{"compound": "RuCo8", "space_group": "I4/mmm", "method": "PBEsol", "density [g/cm³]": 9.861, "mean distance to the nearest neighbour [Å]": 2.429, "lattice constant a [Å]": 7.431, "lattice constant c [Å]": 3.492, "mean distance from Co to its 12 nearest neighbours [Å]": 2.471}
{"compound": "trigonal Y2Ag2Te3Se", "space_group": "P-3m1, #164", "method": "HSE06", "density [g/cm³]": 6.369, "mean distance to the nearest neighbour [Å]": 2.960, "lattice constant a [Å]": 8.561, "lattice constant c [Å]": 7.027, "mean distance from Se to its 6 nearest neighbours [Å]": 3.040, "mean distance from Te to its 6 nearest neighbours [Å]": 3.033}
{"compound": "orthorhombic NbVO5", "space_group": "Pmn21, #31", "method": "HSE06+D3", "density [g/cm³]": 4.108, "mean distance to the nearest neighbour [Å]": 1.749, "lattice constant a [Å]": 3.683, "lattice constant b [Å]": 4.012, "lattice constant c [Å]": 12.24, "mean distance from V to its 5 nearest neighbours [Å]": 1.837}
{"compound": "orthorhombic Hf3TiMn3Ir", "space_group": "Pmmm, #47", "method": "PBEsol", "density [g/cm³]": 12.90, "mean distance to the nearest neighbour [Å]": 2.624, "lattice constant a [Å]": 3.128, "lattice constant b [Å]": 4.439, "lattice constant c [Å]": 8.716, "mean distance from Hf to its 8 nearest neighbours [Å]": 2.711}
{"compound": "monoclinic Sr2LaLuF10", "space_group": "C2, #5", "method": "r²SCAN", "density [g/cm³]": 5.695, "mean distance to the nearest neighbour [Å]": 2.329, "lattice constant a [Å]": 4.320, "lattice constant b [Å]": 15.92, "lattice constant c [Å]": 5.766, "β of the conventional cell [°]": 93.06}
{"compound": "triclinic In4AlGa7P6As6", "space_group": "P1, #1", "method": "r²SCAN", "density [g/cm³]": 4.786, "mean distance to the nearest neighbour [Å]": 2.438, "lattice constant a [Å]": 7.753, "lattice constant b [Å]": 7.753, "lattice constant c [Å]": 10.68, "mean distance from Ga to its 4 nearest neighbours [Å]": 2.430}
{"compound": "rhombohedral ZrNbFe3Co", "space_group": "R3m, #160", "method": "PBEsol", "remark": "not the ground state", "density [g/cm³]": 8.840, "mean distance to the nearest neighbour [Å]": 2.508, "lattice constant a [Å]": 4.733, "lattice constant c [Å]": 11.93, "mean distance from Co to its 6 nearest neighbours [Å]": 2.412, "mean distance from Fe to its 6 nearest neighbours [Å]": 2.382}
{"compound": "orthorhombic TaW3Al12", "space_group": "Immm, #71", "method": "r²SCAN", "density [g/cm³]": 7.275, "mean distance to the nearest neighbour [Å]": 2.679, "lattice constant a [Å]": 5.394, "lattice constant b [Å]": 8.283, "lattice constant c [Å]": 10.79, "mean distance from Ta to its 12 nearest neighbours [Å]": 2.793}
{"compound": "orthorhombic Ti4Au4Al3In", "space_group": "Imm2, #44", "method": "r²SCAN", "density [g/cm³]": 9.691, "mean distance to the nearest neighbour [Å]": 2.657, "lattice constant a [Å]": 4.478, "lattice constant b [Å]": 11.57, "lattice constant c [Å]": 7.776, "mean distance from Al to its 11 nearest neighbours [Å]": 2.834}
{"compound": "triclinic copper(II) tantalate", "space_group": "P-1, #2", "method": "PBEsol", "remark": "doubtful: the cells may differ in a second way, such as a distortion that only some of them made, so their differences needn't come from the stated change", "density [g/cm³]": 7.736}
{"compound": "alpha-PbO2-type germanium(IV) oxide", "space_group": "Pbcn, #60", "lab value": "GeO2 (phase not stated): density = 4.228 g/cm³ (given as specific gravity)", "method": "r²SCAN", "density [g/cm³]": 6.315, "mean distance to the nearest neighbour [Å]": 1.869, "lattice constant a [Å]": 4.318, "lattice constant b [Å]": 5.333, "lattice constant c [Å]": 4.780, "mean distance from Ge to its 6 nearest neighbours [Å]": 1.896}
{"compound": "monoclinic Ru2Ni6Si3Ge", "space_group": "Pm, #6", "method": "r²SCAN", "density [g/cm³]": 8.429, "mean distance to the nearest neighbour [Å]": 2.299, "lattice constant a [Å]": 5.576, "lattice constant b [Å]": 3.613, "lattice constant c [Å]": 6.955, "β of the conventional cell [°]": 90.10}
{"compound": "triclinic BaAg2SnTeS2Se", "space_group": "P1, #1", "method": "PBEsol", "density [g/cm³]": 5.727, "mean distance to the nearest neighbour [Å]": 2.588, "lattice constant a [Å]": 6.436, "lattice constant b [Å]": 6.542, "lattice constant c [Å]": 6.618, "mean distance from S to its 2 nearest neighbours [Å]": 2.440}
{"compound": "Hf3TiTa4Cr4", "space_group": "P2/m", "method": "r²SCAN", "density [g/cm³]": 12.62, "mean distance to the nearest neighbour [Å]": 2.654, "lattice constant a [Å]": 5.596, "lattice constant b [Å]": 4.970, "lattice constant c [Å]": 7.167, "β of the conventional cell [°]": 90.21}
{"compound": "MoW3Os2Te8", "space_group": "P1", "method": "HSE06", "density [g/cm³]": 9.484, "mean distance to the nearest neighbour [Å]": 2.668, "lattice constant a [Å]": 7.071, "lattice constant b [Å]": 7.091, "lattice constant c [Å]": 7.209, "mean distance from Mo to its 9 nearest neighbours [Å]": 2.737}
{"compound": "orthorhombic Ti4Cu2Al3Pt", "space_group": "Amm2, #38", "method": "PBEsol", "density [g/cm³]": 6.778, "mean distance to the nearest neighbour [Å]": 2.665, "lattice constant a [Å]": 3.941, "lattice constant b [Å]": 3.941, "lattice constant c [Å]": 18.76, "mean distance from Al to its 12 nearest neighbours [Å]": 2.735}